Relaxed structures from a DFT study of Zn on Al's site at the Al core of the 90° Shockley partial in AlAs (F-43m)

They can include metastable forms and reference structures, such as a clean host or a free molecule. Learned potentials proposed many of the starting structures, and made any amorphous part.

The defect in the dipole's cell (Al287As288Zn, charge -1), relaxed in r2SCAN:
576
Lattice="19.6482 -19.728 0.0167 22.0094 19.728 -0.0284 0 0 16.0645" pbc="T T T"
Al 22.735 -16.025 0.012
As 15.681 -13.554 0.01
Al 18.009 -12.728 0.011
As 10.992 -10.261 0.023
As 17.978 -10.268 0.009
Al 20.301 -9.445 0.006
As 20.339 -6.984 0.007
As 27.229 -7.004 0.003
Al 22.656 -6.16 0.003
Al 29.537 -6.221 0.023
Al 8.609 -6.123 0.019
As 29.604 -3.751 0.019
As 36.275 -3.799 -0.007
As 8.502 -3.67 0.011
As 15.853 -3.69 -0.001
As 22.793 -3.696 0.002
Al 3.813 -2.864 0.009
As 18.584 -0.432 0.002
Al 1.101 0.416 0.013
Al 7.942 0.395 0.039
As 35.474 2.834 0.01
As 21.2 2.873 -0.004
Al 23.524 3.712 -0.006
Al 37.8 3.714 -0.014
Al 16.688 3.755 0.002
As 30.654 6.12 0.039
As 16.756 6.2 0.007
As 23.637 6.172 -0.001
Al 19.05 7.001 0.001
Al 25.964 6.989 0.005
Al 32.991 6.982 0.004
As 12.154 9.418 -0.01
As 19.067 9.454 0.007
As 25.999 9.452 0.001
Al 14.455 10.211 0.029
Al 21.366 10.282 -0.003
Al 28.326 10.281 0.012
As 21.322 12.743 -0.008
As 28.295 12.744 -0.007
Al 16.718 13.479 -0.002
Al 23.63 13.568 -0.012
As 23.509 16.027 -0.025
Al 18.882 16.829 -0.023
As 3.435 -0.417 0.07
Al 30.636 3.639 0.1
As 14.428 12.66 0.074
Al 31.919 -3.021 0.231
Al 14.016 0.606 0.284
As 32.475 -0.612 0.744
Al 11.674 0.591 1.361
As 12.242 -3.581 1.847
As 34.777 -0.617 1.751
Al 12.177 -6.033 1.948
As 28.853 -0.474 1.943
Al 24.37 0.426 1.935
As 10.975 2.923 1.921
As 16.976 -16.842 2.013
Al 19.293 -16.013 2.017
As 19.175 -13.557 2.015
As 26.066 -13.529 1.99
Al 14.481 -12.749 2.02
Al 21.487 -12.735 2.013
As 14.477 -10.271 2.013
As 21.451 -10.276 2.011
As 28.337 -10.281 1.997
Al 30.651 -9.53 2.01
Al 9.825 -9.396 2.035
Al 16.814 -9.43 2.017
Al 23.758 -9.449 2.011
As 30.642 -7.093 2.016
As 16.851 -6.968 2.021
As 23.788 -6.992 2.009
As 9.834 -6.915 2.023
Al 19.185 -6.15 2.015
Al 26.096 -6.188 2.007
As 5.025 -3.67 2.026
As 19.324 -3.691 2.019
As 26.198 -3.723 2.001
Al 35.148 -3.05 2.018
Al 21.658 -2.863 2.004
Al 28.502 -2.935 2.018
Zn 14.679 -2.836 1.977
As 22.025 -0.411 1.987
Al 17.527 0.416 2.035
Al 39.319 0.434 1.969
As 4.228 2.867 1.998
As 17.78 2.879 2.008
As 24.697 2.876 1.992
Al 34.199 3.594 2.021
Al 6.494 3.749 1.962
Al 20.073 3.708 2.009
Al 27.059 3.682 2.003
Al 13.241 3.786 1.973
As 34.151 6.088 2.003
As 13.296 6.227 2.006
As 20.183 6.168 2.01
As 27.141 6.15 2.009
Al 8.716 7.004 1.957
Al 15.604 6.982 2.015
Al 22.488 7.001 2.009
As 15.611 9.429 2.033
As 29.512 9.446 2.021
As 22.522 9.463 2.007
Al 17.906 10.249 2.016
Al 24.839 10.291 2.008
As 17.866 12.705 2.016
As 24.808 12.755 2
Al 20.155 13.546 2.002
Al 27.131 13.595 2.004
As 20.035 16.006 1.987
Al 22.323 16.849 1.983
As 21.986 19.304 1.984
Al 32.932 -6.312 2.124
Al 7.357 -2.797 2.06
As 15.296 -0.438 2.064
Al 4.648 0.42 2.053
Al 29.485 6.965 2.05
As 7.023 -0.346 2.178
As 31.767 2.785 2.155
As 32.89 -3.874 2.266
Al 31.08 0.414 2.478
As 11.812 -0.394 3.678
Al 11.213 -2.772 3.901
As 38.113 -0.424 3.918
Al 27.703 0.417 3.899
Al 35.737 0.42 3.887
Al 9.872 3.775 3.946
As 20.443 -16.852 4.023
Al 22.747 -16.025 4.026
As 15.679 -13.562 4.022
As 22.63 -13.569 4.021
Al 18.008 -12.734 4.021
Al 24.93 -12.746 4.014
As 10.995 -10.27 4.034
As 17.98 -10.275 4.019
As 24.885 -10.293 4.016
Al 20.302 -9.451 4.019
Al 27.188 -9.499 4.009
Al 13.32 -9.38 4.012
As 27.185 -7.058 4.015
As 20.342 -6.992 4.016
As 13.342 -6.898 3.984
Al 29.499 -6.344 4.024
Al 22.655 -6.162 4.015
Al 15.706 -6.085 4.033
Al 8.684 -6.003 4.031
As 29.492 -3.922 4.009
As 36.282 -3.775 4.048
As 22.788 -3.702 4.009
As 15.801 -3.646 4.027
As 8.707 -3.491 4.042
Al 3.792 -2.874 4.024
Al 18.156 -2.863 4.028
Al 25.102 -2.88 4.005
As 3.442 -0.421 4.016
As 25.405 -0.423 3.977
Al 1.124 0.422 3.997
Al 14.123 0.381 4.009
Al 20.914 0.415 4.028
As 28.215 2.841 4.033
As 14.327 2.866 3.97
As 21.214 2.873 4.012
As 35.452 2.862 4.009
As 7.567 3.009 3.996
Al 16.623 3.684 4.004
Al 23.537 3.709 4.005
Al 37.796 3.706 3.986
As 16.723 6.147 4.022
As 9.858 6.225 3.96
As 23.651 6.174 4.011
Al 12.156 7.009 4.008
Al 19.024 6.97 4.016
Al 25.978 7.002 4.015
Al 32.993 6.971 4.019
As 12.148 9.449 4.018
As 19.053 9.429 4.019
As 26.022 9.474 4.013
Al 14.462 10.202 4.048
Al 21.354 10.268 4.015
Al 28.354 10.323 4.021
As 21.313 12.729 4.01
As 28.357 12.808 4.008
Al 16.719 13.495 4.033
Al 23.62 13.558 4.005
As 23.494 16.016 3.993
Al 18.879 16.85 3.985
As 18.584 -0.415 4.075
As 30.65 6.113 4.082
As 14.446 12.64 4.091
Al 30.622 3.632 4.15
Al 31.702 -3.046 4.269
Al 8.053 0.607 4.271
As 31.19 -0.626 4.802
Al 10.38 0.593 5.373
As 28.878 -0.619 5.78
As 34.806 -0.481 5.927
Al 39.3 0.422 5.936
As 10.981 2.932 5.936
As 16.957 -16.851 6.024
Al 19.281 -16.024 6.029
As 19.166 -13.566 6.031
As 26.064 -13.528 6.037
Al 14.515 -12.713 6.03
Al 21.481 -12.744 6.03
As 21.444 -10.285 6.028
As 28.338 -10.281 6.018
As 14.493 -10.247 6.016
Al 23.75 -9.46 6.021
Al 30.647 -9.509 6.044
Al 9.833 -9.394 6.04
Al 16.831 -9.436 6.029
As 16.872 -6.983 6.021
As 23.774 -7.005 6.024
As 9.844 -6.905 6.036
Al 19.202 -6.156 6.025
Al 26.082 -6.217 6.025
Al 12.198 -6.051 6.013
As 26.159 -3.764 6.022
As 5.002 -3.701 6.025
As 19.348 -3.7 6.019
As 12.257 -3.568 6.013
Al 28.465 -3.041 6.005
Al 21.678 -2.868 6.023
Al 35.124 -2.947 6.037
Al 7.32 -2.813 6.026
Al 14.692 -2.808 6.042
As 22.045 -0.419 6.028
Al 24.356 0.439 6.005
As 4.218 2.873 6.024
As 17.747 2.862 6.018
As 24.683 2.888 6.02
Al 6.494 3.749 6.029
Al 13.269 3.723 5.98
Al 20.059 3.689 6.015
Al 27.033 3.707 6.019
As 13.289 6.179 6.004
As 20.173 6.154 6.023
As 27.135 6.17 6.029
As 34.198 6.165 6.026
Al 8.718 6.999 5.979
Al 15.592 6.966 6.031
Al 22.483 6.987 6.018
As 22.517 9.45 6.021
As 29.513 9.467 6.036
Al 17.906 10.234 6.028
Al 24.834 10.277 6.02
As 17.875 12.686 6.029
As 24.798 12.739 6.012
Al 20.156 13.551 6.015
Al 27.119 13.572 6.01
As 20.035 16.015 5.997
Al 22.325 16.856 5.999
As 22.002 19.315 5.972
As 30.64 -7.068 6.053
Al 32.941 -6.304 6.111
As 6.749 -0.412 6.102
Al 4.479 0.411 6.062
Al 17.379 0.408 6.064
Al 34.276 3.703 6.052
Al 29.476 6.99 6.065
As 15.608 9.416 6.053
As 32.908 -3.862 6.197
As 14.998 -0.352 6.179
As 31.944 2.836 6.174
Al 32.594 0.457 6.489
As 10.224 -0.407 7.678
Al 10.848 -2.789 7.925
Al 27.943 0.421 7.916
Al 35.961 0.4 7.888
As 20.433 -16.855 8.04
Al 22.735 -16.025 8.043
As 15.681 -13.555 8.041
As 22.633 -13.563 8.039
Al 18.011 -12.733 8.043
Al 24.924 -12.704 8.031
As 17.981 -10.273 8.04
As 24.897 -10.253 8.032
Al 27.208 -9.461 8.026
Al 13.33 -9.418 8.03
Al 20.303 -9.449 8.038
As 20.343 -6.988 8.037
As 27.229 -7.004 8.034
As 13.371 -6.948 8.005
Al 22.66 -6.161 8.035
Al 8.616 -6.121 8.047
Al 15.726 -6.143 8.029
As 36.275 -3.799 8.025
As 8.52 -3.666 8.048
As 15.856 -3.69 8.032
As 22.799 -3.697 8.033
Al 3.813 -2.864 8.042
Al 18.215 -2.874 8.03
Al 25.118 -2.866 8.025
As 18.586 -0.428 8.025
As 25.565 -0.418 7.954
As 38.262 -0.434 7.974
Al 1.101 0.416 8.045
Al 20.9 0.419 8.014
As 35.474 2.834 8.042
As 7.629 2.875 8.011
As 21.199 2.874 8.027
As 28.246 2.862 8.006
As 14.404 3.012 8.016
Al 16.689 3.75 8.029
Al 23.524 3.713 8.026
Al 37.8 3.713 8.017
Al 9.887 3.759 7.95
As 9.854 6.206 7.983
As 16.754 6.196 8.04
As 23.637 6.172 8.032
Al 12.16 6.977 8.012
Al 19.049 6.998 8.033
Al 25.965 6.991 8.038
Al 32.992 6.981 8.036
As 12.153 9.419 8.023
As 19.066 9.452 8.039
As 26.001 9.454 8.033
Al 21.365 10.281 8.029
Al 28.329 10.284 8.044
As 21.321 12.742 8.025
As 28.3 12.748 8.026
Al 16.717 13.479 8.03
Al 23.63 13.568 8.021
As 23.508 16.027 8.009
Al 18.881 16.829 8.009
As 10.992 -10.26 8.054
Al 29.537 -6.22 8.055
As 29.605 -3.75 8.05
As 3.435 -0.417 8.103
Al 7.935 0.397 8.068
Al 30.636 3.639 8.132
As 30.654 6.121 8.071
Al 14.455 10.212 8.061
As 14.428 12.66 8.107
Al 31.92 -3.021 8.263
Al 13.986 0.607 8.272
As 32.476 -0.612 8.776
Al 11.661 0.598 9.389
As 34.777 -0.617 9.783
As 12.263 -3.573 9.889
As 16.976 -16.842 10.045
Al 19.293 -16.016 10.049
As 19.176 -13.561 10.047
As 26.065 -13.529 10.023
Al 21.488 -12.737 10.046
As 14.478 -10.275 10.045
As 21.453 -10.279 10.043
As 28.336 -10.281 10.03
Al 23.76 -9.451 10.043
Al 30.65 -9.529 10.043
Al 16.818 -9.445 10.049
As 30.641 -7.092 10.049
As 23.791 -6.993 10.041
Al 19.197 -6.159 10.047
Al 26.099 -6.188 10.039
Al 12.201 -6.055 9.984
As 26.201 -3.724 10.033
Al 21.673 -2.863 10.037
Al 28.504 -2.935 10.05
Al 14.712 -2.82 10.018
As 28.854 -0.474 9.976
As 22.028 -0.411 10.019
Al 24.374 0.427 9.968
Al 39.319 0.434 10.001
As 4.227 2.868 10.031
As 10.972 2.926 9.952
As 17.77 2.867 10.04
As 24.698 2.878 10.025
Al 6.493 3.75 9.995
Al 20.07 3.7 10.041
Al 27.061 3.684 10.035
Al 13.238 3.787 10.004
As 34.151 6.088 10.035
As 13.295 6.227 10.038
As 20.179 6.162 10.042
As 27.144 6.153 10.042
Al 8.715 7.004 9.99
Al 15.603 6.981 10.048
Al 22.486 6.998 10.041
As 22.522 9.461 10.04
Al 17.905 10.248 10.048
Al 24.839 10.291 10.04
As 17.865 12.704 10.049
As 24.81 12.755 10.033
Al 20.154 13.546 10.034
Al 27.133 13.596 10.036
As 20.034 16.005 10.019
Al 22.322 16.849 10.015
As 21.985 19.304 10.016
Al 14.482 -12.754 10.052
Al 9.833 -9.391 10.067
As 16.86 -6.979 10.052
As 9.845 -6.902 10.055
As 5.03 -3.669 10.057
As 19.337 -3.697 10.051
Al 35.148 -3.05 10.05
Al 7.363 -2.793 10.091
As 15.273 -0.421 10.096
Al 4.647 0.421 10.086
Al 17.549 0.402 10.065
Al 34.199 3.593 10.053
Al 29.488 6.968 10.083
As 15.611 9.428 10.065
As 29.517 9.452 10.054
Al 32.931 -6.312 10.156
As 7.024 -0.344 10.21
As 31.767 2.785 10.187
As 32.89 -3.874 10.299
Al 31.081 0.414 10.511
As 11.8 -0.389 11.708
Al 27.704 0.417 11.931
Al 35.737 0.419 11.92
Al 24.93 -12.746 12.047
As 24.885 -10.293 12.049
Al 27.188 -9.5 12.042
Al 13.322 -9.392 12.047
As 27.185 -7.058 12.048
As 20.346 -6.995 12.05
As 13.341 -6.906 12.027
Al 22.66 -6.164 12.047
As 29.493 -3.922 12.042
As 22.794 -3.704 12.042
Al 25.107 -2.88 12.037
Al 11.216 -2.763 11.967
As 3.442 -0.421 12.048
As 25.406 -0.423 12.009
As 38.113 -0.424 11.951
Al 1.124 0.422 12.03
As 14.327 2.861 11.998
As 21.212 2.874 12.045
As 35.452 2.861 12.041
As 7.566 3.009 12.029
Al 16.624 3.68 12.042
Al 23.537 3.709 12.037
Al 37.796 3.705 12.019
Al 9.87 3.774 11.982
As 9.858 6.224 11.992
As 23.651 6.175 12.043
Al 12.155 7.01 12.04
Al 19.023 6.967 12.049
Al 25.978 7.003 12.047
As 12.148 9.449 12.049
As 26.024 9.475 12.044
Al 21.353 10.267 12.047
As 21.313 12.728 12.041
As 28.361 12.81 12.04
Al 23.62 13.558 12.037
As 23.493 16.016 12.024
Al 18.878 16.85 12.018
As 20.443 -16.853 12.056
Al 22.747 -16.026 12.059
As 15.679 -13.564 12.055
As 22.63 -13.569 12.054
Al 18.009 -12.74 12.053
As 10.994 -10.27 12.068
As 17.984 -10.282 12.05
Al 20.304 -9.455 12.051
Al 29.499 -6.343 12.057
Al 15.706 -6.118 12.06
Al 8.689 -6.003 12.068
As 36.281 -3.775 12.081
As 15.805 -3.654 12.065
As 8.716 -3.489 12.071
Al 3.791 -2.874 12.054
Al 18.188 -2.857 12.058
As 18.582 -0.412 12.114
Al 14.1 0.383 12.08
Al 20.92 0.417 12.061
As 28.216 2.841 12.065
As 16.722 6.143 12.053
As 30.65 6.114 12.114
Al 32.993 6.97 12.051
As 19.053 9.427 12.051
Al 14.462 10.202 12.08
Al 28.356 10.325 12.054
As 14.446 12.64 12.123
Al 16.719 13.495 12.065
Al 30.623 3.633 12.182
Al 31.702 -3.046 12.302
Al 8.052 0.608 12.306
As 31.19 -0.626 12.835
Al 10.373 0.591 13.423
As 28.878 -0.619 13.813
Al 28.465 -3.041 14.038
As 34.806 -0.481 13.96
Al 24.355 0.439 14.037
Al 39.3 0.422 13.968
As 10.981 2.93 13.969
Al 13.27 3.72 14.016
As 13.29 6.176 14.033
Al 8.718 6.999 14.013
As 24.798 12.739 14.043
Al 20.156 13.551 14.047
Al 27.119 13.572 14.042
As 20.035 16.015 14.029
Al 22.325 16.856 14.03
As 22.002 19.315 14.005
As 16.957 -16.851 14.057
Al 19.281 -16.024 14.063
As 19.166 -13.566 14.065
As 26.064 -13.529 14.07
Al 14.515 -12.714 14.063
Al 21.481 -12.744 14.063
As 21.444 -10.285 14.062
As 28.338 -10.281 14.051
As 14.493 -10.248 14.052
Al 23.75 -9.46 14.055
Al 30.647 -9.509 14.077
Al 9.833 -9.394 14.076
Al 16.831 -9.438 14.056
As 30.64 -7.068 14.086
As 16.873 -6.985 14.051
As 23.774 -7.005 14.059
As 9.844 -6.905 14.072
Al 32.941 -6.304 14.143
Al 19.202 -6.156 14.056
Al 26.082 -6.217 14.058
Al 12.198 -6.051 14.061
As 26.159 -3.764 14.056
As 5.001 -3.701 14.053
As 19.349 -3.7 14.053
As 12.254 -3.568 14.061
Al 21.679 -2.868 14.052
Al 35.124 -2.947 14.07
Al 7.318 -2.811 14.059
Al 14.688 -2.809 14.117
As 6.749 -0.411 14.137
As 22.043 -0.419 14.061
Al 4.479 0.411 14.095
Al 17.378 0.408 14.114
As 4.218 2.873 14.057
As 17.747 2.861 14.054
As 24.683 2.888 14.052
Al 6.494 3.749 14.064
Al 20.058 3.689 14.05
Al 27.032 3.707 14.051
Al 34.275 3.702 14.084
As 20.173 6.154 14.055
As 27.135 6.17 14.061
As 34.198 6.165 14.058
Al 15.592 6.966 14.063
Al 22.483 6.987 14.051
Al 29.476 6.99 14.098
As 15.607 9.416 14.084
As 22.517 9.45 14.053
As 29.512 9.467 14.068
Al 17.906 10.234 14.06
Al 24.834 10.277 14.052
As 17.874 12.686 14.06
As 32.908 -3.862 14.23
As 14.997 -0.353 14.224
As 31.944 2.836 14.206
Al 32.594 0.457 14.521
As 10.228 -0.417 15.718
Al 27.941 0.421 15.949
Al 35.961 0.4 15.92
As 13.373 -6.944 16.046
Al 10.836 -2.809 15.994
As 25.562 -0.419 15.986
As 38.262 -0.434 16.007
Al 20.892 0.417 16.047
As 7.631 2.873 16.044
As 28.245 2.861 16.038
As 14.406 3.015 16.046
Al 9.889 3.757 15.987
As 9.855 6.204 16.015
Al 12.162 6.975 16.044
As 20.433 -16.855 16.073
As 22.633 -13.563 16.072
Al 24.924 -12.704 16.064
As 24.897 -10.253 16.065
Al 27.208 -9.461 16.058
Al 13.329 -9.409 16.065
Al 15.728 -6.116 16.055
Al 18.183 -2.881 16.06
Al 25.113 -2.866 16.057
